DFT results

When In substituting for Hf in RaSrHfSnO6 [F-43m] (1 in 4) is calculated with HSE06 (remark: doubtful: the moment doesn't fit the electron count, so bands are partly filled on this k-mesh), the theoretical largest spacing between adjacent energy levels near the Fermi level is 4.613 eV, the theoretical energy of the lowest unoccupied state relative to the highest occupied state is 0.000 eV, the total magnetization of the cell is 0.500 μ_B and the maximum local spin moment is 0.064 μ_B.